Simulation summary

ordered WSi0.5Ge1.5 (space group Amm2) | TASK | computed E_g 0.00 eV
Zr4PtCu (space group P4/mmm), Al substituting for Pt, 1 in 4 | HSE06 | density of states within about 0.4 eV of the Fermi energy 0.499 states/eV per atom
Ru2Rh2NiAl5, (110)-oriented film, about 8 Å thick, with Ir for the outermost Ru | HSE06 | density of states within about 0.2 eV of the Fermi energy 0.252 states/eV per atom
Sr2SnO4 (space group Cmce), (110)-oriented surface, 13.0 Å film | r2SCAN | CBM depth below vacuum 2.54 eV
Nb4GeC2Sb (space group P-6m2), germanium-site silicon, 1 in 4 | HSE03 | density of states within about 0.4 eV of the Fermi energy 0.399 states/eV per atom
PbSnS2 (space group Pmmn), (100)-oriented surface, 4.1 Å film | HSE06 | computed E_g 2.15 eV [measured: bulk PbSnS2 (Pnma): optical gap 1.05 eV]
monoclinic Na3ScF6, (001)-oriented surface, 12.2 Å film | r²SCAN+D3(BJ) | ionization energy 7.91 eV
Rb2Hg2SnI4 (space group I4/mmm), (101) surface, 6.3 Å film | PBEsol | computed lowest direct bandgap 1.084 eV